First-principles data

CaPb (P4/mmm), (110) surface, 5.0 Å film
functional: r²SCAN
average nearest-neighbor distance ⟨d_NN⟩: 3.314 Å
film thickness (nucleus to nucleus): 2.697 Å
closest atom–atom distance: 3.306 Å

NiSb₂ (Pa-3), (001)-oriented surface, 12.4 Å thin film
functional: r²SCAN
average nearest-neighbor distance ⟨d_NN⟩: 2.522 Å
film thickness (nucleus to nucleus): 10.32 Å
closest atom–atom distance: 2.482 Å

AsSe2 (C2/m), sheet, 3 layers
functional: HSE06+D3
average nearest-neighbor distance ⟨d_NN⟩: 2.360 Å
thickness excluding van der Waals radii: 13.50 Å
mean layer spacing: 5.245 Å

BeTlCl3 (C2/m), (110) surface, 6.8 Å film
functional: HSE
average nearest-neighbor distance ⟨d_NN⟩: 2.219 Å
film thickness (nucleus to nucleus): 5.431 Å
closest atom–atom distance: 1.938 Å

PbMgF₆ (R-3), (11-20)-oriented surface, 8.0 Å thin film
functional: r²SCAN
average nearest-neighbor distance ⟨d_NN⟩: 1.994 Å
film thickness (nucleus to nucleus): 7.551 Å
closest atom–atom distance: 1.915 Å

In₅Pt (P2₁/m), (100)-oriented surface, 8.3 Å thin film
functional: r²SCAN
average nearest-neighbor distance ⟨d_NN⟩: 2.798 Å
film thickness (nucleus to nucleus): 8.301 Å
closest atom–atom distance: 2.647 Å

Sc₄GeTe₄ (C2/m), (110)-oriented surface, 11.3 Å thin film
functional: r²SCAN
average nearest-neighbor distance ⟨d_NN⟩: 2.732 Å
film thickness (nucleus to nucleus): 11.44 Å
closest atom–atom distance: 2.521 Å

VMoW₂O₈ (Cmmm), (010)-oriented surface, 6.8 Å thin film
functional: r²SCAN
remark: doubtful
average nearest-neighbor distance ⟨d_NN⟩: 1.926 Å
film thickness (nucleus to nucleus): 6.821 Å
closest atom–atom distance: 1.859 Å

La2PtSe (P63/mmc), (11-20) surface, 6.2 Å film
functional: r²SCAN
average nearest-neighbor distance ⟨d_NN⟩: 2.892 Å
film thickness (nucleus to nucleus): 4.124 Å
closest atom–atom distance: 2.797 Å

InCo₂Hf₂ (P4/mbm), (100)-oriented surface, 10.6 Å thin film
functional: r²SCAN
average nearest-neighbor distance ⟨d_NN⟩: 2.594 Å
film thickness (nucleus to nucleus): 9.228 Å
closest atom–atom distance: 2.475 Å

Pd₅Ir (P-6m2), (11-20)-oriented surface, 8.2 Å thin film
functional: r²SCAN
average nearest-neighbor distance ⟨d_NN⟩: 2.633 Å
film thickness (nucleus to nucleus): 6.855 Å
closest atom–atom distance: 2.493 Å

ZrHf₂N (Pnna), (100)-oriented surface, 11.1 Å thin film
functional: r²SCAN
average nearest-neighbor distance ⟨d_NN⟩: 2.185 Å
film thickness (nucleus to nucleus): 9.912 Å
closest atom–atom distance: 2.042 Å

NiTiSc (P-62m), (10-10)-oriented surface, 3.6 Å thin film
functional: GGA-PBEsol
average nearest-neighbor distance ⟨d_NN⟩: 2.382 Å
film thickness (nucleus to nucleus): 3.148 Å
closest atom–atom distance: 2.218 Å

MnFe2Ga (Fm-3m), (110) surface, 7.9 Å film
functional: GGA-PBEsol
remark: not the ground state
average nearest-neighbor distance ⟨d_NN⟩: 2.392 Å
film thickness (nucleus to nucleus): 6.394 Å
closest atom–atom distance: 2.346 Å

Zn₅Ir₆Ge (Cmmm), (010)-oriented surface, 6.4 Å thin film
functional: r²SCAN
average nearest-neighbor distance ⟨d_NN⟩: 2.540 Å
film thickness (nucleus to nucleus): 4.675 Å
closest atom–atom distance: 2.466 Å

Ti2FePtSb2 (I-42d), (110) surface, 4.3 Å film
functional: HSE
average nearest-neighbor distance ⟨d_NN⟩: 2.288 Å
film thickness (nucleus to nucleus): 2.899 Å
closest atom–atom distance: 1.864 Å